compound & case & method & remark & result \\
\hline
InGaZnO4 quenched into the amorphous state at 3 K ps⁻¹ & O atom (bonded to 1 In, 1 Ga and 1 Zn; 3.56 Å from the defect) at an O vacancy with one H 2.1 Å away (charge -1; as H on metal; the missing O was bonded to 2 In, 1 Ga and 1 Zn; the metals nearest to the vacant site are In at 1.3 Å, In at 2.1 Å, Ga at 2.3 Å, Zn at 2.7 Å and Ga at 3.4 Å) & HSE06 on r²SCAN geometries & such values missed their lab check; a learned potential made the glass; metals trap two of the electrons, and in HSE06 such forms are almost never as stable as charge +1 & ¹⁷O quadrupolar coupling constant C_Q 5.32 MHz \\
non-crystalline In–Ga–Zn oxide with [In]:[Ga]:[Zn] = 1:4:1 & O atom (bonded to 3 Ga at 1.83 to 1.94 Å), defect-free, quenched sample 3 & r2SCAN & such values missed their lab check; a learned potential made the glass & ¹⁷O quadrupolar coupling constant C_Q 4.50 MHz; η_Q 0.81 \\
gallium zinc oxide (amorphous, 1 Ga per 5 Zn) & O atom (bonded to 1 Ga and 3 Zn; 3.31 Å from the defect) at an O vacancy (charge +2; the missing O was bonded to 1 Ga and 3 Zn; nearest metals Zn at 2.2 Å, Zn at 2.4 Å, Zn at 2.8 Å, Ga at 2.9 Å and Ga at 3.1 Å) & r2SCAN & such values missed their lab check; a learned potential made the glass; includes a lasting rearrangement of the glass & ¹⁷O quadrupolar coupling constant C_Q 4.00 MHz; η_Q 0.78 \\
amorphous In-Ga-Zn oxide (In:Ga:Zn = 3:1:1) & O atom (bonded to 2 In and 2 Zn; 3.15 Å from the defect) at an O vacancy (charge +2; the missing O was bonded to 3 In and 1 Zn; nearest metals In at 2.2 Å, In at 2.4 Å, Zn at 2.7 Å, In at 2.7 Å and Zn at 2.9 Å) & LAK on r²SCAN geometries & such values missed their lab check; a learned potential made the glass & ¹⁷O quadrupolar coupling constant C_Q -2.19 MHz \\
non-crystalline In–Ga–Zn oxide with [In]:[Ga]:[Zn] = 2:3:1 & O atom (bonded to 1 In, 1 Ga and 1 Zn at 1.89 to 2.09 Å), defect-free, quenched sample 7 & r2SCAN & such values missed their lab check; a learned potential made the glass & ¹⁷O quadrupolar coupling constant C_Q -3.96 MHz; η_Q 0.73 \\
amorphous In-Zn oxide (In:Zn = 5:1) & O atom (bonded to 2 In and 1 Zn; to 2 In and 2 Zn without the defect; 2.74 Å from the defect) at an O vacancy holding one H (charge +1; as H on metal; the missing O was bonded to 4 In; nearest metals In at 2.0 Å, In at 2.3 Å, In at 2.5 Å, In at 2.9 Å and Zn at 3.4 Å) & r2SCAN & such values missed their lab check; a learned potential made the glass & ¹⁷O quadrupolar coupling constant C_Q 4.43 MHz; η_Q 0.26 \\
non-crystalline In–Ga–Zn oxide with [In]:[Ga]:[Zn] = 1:3:2 & O atom (bonded to 1 Ga and 3 Zn at 1.81 to 2.17 Å), defect-free, quenched sample 8 & r2SCAN & such values missed their lab check; a learned potential made the glass & ¹⁷O quadrupolar coupling constant C_Q 3.67 MHz; η_Q 0.76 \\
gallium zinc oxide (amorphous, 2 Ga per 1 Zn) & O atom (bonded to 2 Ga and 1 Zn at 1.81 to 1.99 Å), defect-free, quenched sample 4 & r2SCAN & such values missed their lab check; a learned potential made the glass & ¹⁷O quadrupolar coupling constant C_Q 5.04 MHz; η_Q 0.57 \\